First-principles data

[transition-state theory on r2SCAN+rVV10 (no better than guessing on published processes)] clean Ru(0001) surface versus an a-SiO₂ surface with 4.1 OH groups per nm², initial uptake of RuO4 after the inhibitor N,N-dimethylaniline (100 Pa; a layer with a one-molecule gap in each cell wherever it stays), precursor at 10 Pa (remark: this method missed its lab check on sticking probabilities; first steps on ideal surfaces, not a film's selectivity; one patch of a glass that a learned potential made; the limits are for a further step that takes 1 s or no time; the slab has a lower form; this approach missed its lab check on selectivity; uptake on Ru(0001) may be too high): lower limit of log10 of the uptake rate on Ru(0001) over that on SiO2 (150 °C) = 11.3, lower limit of log10 of the uptake rate on Ru(0001) over that on SiO2 (250 °C) = 10.0, lower limit of log10 of the uptake rate on Ru(0001) over that on SiO2 (350 °C) = 9.1, upper limit of log10 of the uptake rate on Ru(0001) over that on SiO2 (150 °C) = 23.4, upper limit of log10 of the uptake rate on Ru(0001) over that on SiO2 (250 °C) = 22.0, upper limit of log10 of the uptake rate on Ru(0001) over that on SiO2 (350 °C) = 21.1